DFT results

When Y_Zr in monoclinic ZrO2 (charge +1, spin 1, about C1 symmetry, nucleus: O with 2 Zr at 2.01 to 2.14 Å and 1 Y at 2.17 Å, 2.83 Å from the atom with the most spin) is calculated with HSE (remark: a lower, rearranged state exists), the principal ¹⁷O hyperfine value (smallest in size) is -0.15 MHz, the principal ¹⁷O hyperfine value (middle in size) is -1.20 MHz, the principal ¹⁷O hyperfine value (largest in size) is -9.26 MHz and the core-polarization part of the isotropic ¹⁷O hyperfine coupling is 2.68 MHz.
We ran r2SCAN+rVV10//rev-vdW-DF2 on the reaction Ru(C2H5)Cp(CO)2* → Ru(C2H4)Cp(CO)2* + H* on Ru(10-15) precovered with 4.1 C2H5 per nm² (1.69 nm² cell) (remark: the same calculation in rev-vdW-DF2 missed its lab check on clean surfaces' barriers; it binds differently on the clean surface) and found that its energy of the transition state less that on the clean surface, both relative to the gas is 1.46 eV.